Calculated properties

crystal; symmetry; functional; volume per atom [Å³/atom]
TaTi2Zn6; #191; DFT-PBEsol; 14.7